First-principles data

r²SCAN+SOC predicts that a Zn dopant on an Al site in Mo3Co3Al2 (R32) (1/8 substitution) has a D(E) averaged from about 0.4 eV below to about 0.4 eV above E_F of 0.847 states/eV per atom.
PBEsol+U gives the H2MnOCl2 (100) surface (Pnma) (d_slab = 13.3 Å) (remark: doubtful: it includes the strain energy of another functional's geometry) a γ_surf of 0.30 J m⁻².
HISS+SOC predicts that the BaCu2Se2 (11-20) surface (P-3m1) (d_slab = 4.2 Å) has a CBM depth below vacuum of 1.82 eV.
DFT (PBEsol) gives NbPtPd4 (Cmmm) (remark: without LO-TO splitting) a highest optical phonon frequency at Γ of 209 cm^-1.
HISS predicts that neutral interstitial Y in YMn2Ge2 (I4/mmm) (25-atom supercell) has a D(E) averaged from about 0.4 eV below to about 0.4 eV above E_F of 0.260 states/eV per atom, a spin polarization near the Fermi level of -36.32 %, a net magnetic moment of the simulation cell (spin only) of 38.11 Bohr magnetons and a maximum spin magnetic moment on a single atom of 4.110 Bohr magnetons.
DFT-LDA predicts that Li4Be2SnGe (P-4m2) has an average volume per atom of 12.8 Å³/atom.
r2SCAN meta-GGA predicts that neutral interstitial N in SrIr4Zn8 (C2/m) (26-atom supercell) has a D(E) averaged from about 0.4 eV below to about 0.4 eV above E_F of 0.387 states/eV per atom.
DSH+SOC predicts that a neutral Te-site vacancy (site 5 of 9) in Bi5SbTe9 (P3m1) (45-atom supercell) (remark: doubtful: the k-points may have missed a band edge, or a crossing of bands) has a theoretical ε(lowest unoccupied) − ε(highest occupied) of 0.177 eV.
HSE06 hybrid DFT gives Ca2LaInS4 (P2/m) an average volume per atom of 25.6 Å³/atom.
r2SCAN meta-GGA gives neutral Pd on the Ir site in IrPdNi2Si2 (P4mm) (relative to the pure elements, supercell of 24 atoms) a ΔE_f of -0.59 eV.
DFT (PBEsol) predicts that LaCrCl3F3 (Fmm2) has a ΔH_f of -2.49 eV/atom.
r²SCAN+SOC predicts that a Si dopant on a Ga site in CaRh2GaGe (I4mm) (1/5 substitution) (remark: doubtful: it includes the strain energy of another functional's geometry) has an energy of substitution of -0.71 eV.